formula  system  method  remark  result
amorphous Al2O3 with 7.2 OH per nm²  reaction [C2H5O]* + Mo(CO)6 → [C2H5O]Mo(CO)5* + CO at a full inhibitor layer of ethanol (bound by EtOH + OH* → C2H5O* + H2O; 5.4 per nm²), less one molecule per cell,, 1.11 nm² cell  r²SCAN+rVV10  one patch of a glass that a learned potential made; the slab has a lower form  Bader charge on the reacting O atom in the transition state -1.36 e; Bader charge on the reacting Mo atom in the transition state 1.47 e; Bader charge on the reacting C atom in the transition state 1.16 e
methylated amorphous SiO2 (a model of SiOCH), with 2.8 Si-CH3 and 1.4 OH per nm²  reaction O-H* + SiMe3Cl → O-SiMe3* + HCl (SiMe3Cl = chlorotrimethylsilane), 1.45 nm² cell  r²SCAN+rVV10  one patch of a glass that a learned potential made; the slab may have a lower form  Bader charge on the reacting O atom in the transition state -1.53 e; Bader charge on the reacting H atom in the transition state 0.63 e; Bader charge on the reacting Si atom in the transition state 2.91 e; Bader charge on the reacting Cl atom in the transition state -0.73 e
amorphous HfO<sub>2</sub> with 6.7 OH/nm²  reaction O-H* + Hf(NMe2)4 → O-Hf(NMe2)3* + HNMe2 (Hf(NMe2)4 = tetrakis(dimethylamido)hafnium) at a full inhibitor layer of pyrrole (bound by pyrrole + OH* → C4H4N* + H2O; 3.3 per nm²), less one molecule per cell,, lateral cell area: 1.19 nm²  r²SCAN+rVV10  one patch of a glass that a learned potential made  Bader charge on the reacting O atom in the transition state -1.35 e; Bader charge on the reacting H atom in the transition state 0.58 e; Bader charge on the reacting Hf atom in the transition state 2.41 e; Bader charge on the reacting N atom in the transition state -1.28 e